First-principles data

Task: estimate the r²SCAN+rVV10 result for BeHgTe2 (space group #122).
Answer: formation energy per atom -0.3 eV atom⁻¹

Q: What does r2SCAN give for GaY3Te2 (space group #12)?
A: The formation energy per atom is -1.3 eV atom⁻¹.

Q: What does PBEsol give for Ta5N6 (space group #193)?
A: The formation energy per atom is -1.3 eV atom⁻¹.

Q: What does r²SCAN+rVV10 give for ZnHg4Te5 (space group #160)?
A: The formation energy per atom is -0.2 eV atom⁻¹.

Task: estimate the HSE06 result for InDyO3 (space group #62).
Answer: formation energy per atom -2.6 eV atom⁻¹

Task: estimate the r2SCAN result for GaCo4Tb (space group #65).
Answer: formation energy per atom -0.2 eV atom⁻¹

Q: What does r²SCAN+rVV10 give for TlSn4Se8 (space group R-3m)?
A: The formation energy per atom is -0.4 eV atom⁻¹.

Task: estimate the r²SCAN+rVV10 result for Y5Sb4S (space group I4/m).
Answer: formation energy per atom -1.6 eV atom⁻¹